First-principles data

crystal, symmetry, case, method, energy to exchange two nearby atoms [eV]
Mn3RhN antiperovskite, -, "(Mn_Rh + Rh_Mn) defect complex, charge: 0", r²SCAN, 1.65
Sc9Te2, "Cmc2_1, #36", "(Sc_Te + Te_Sc) defect complex, charge: 0", r²SCAN, 2.00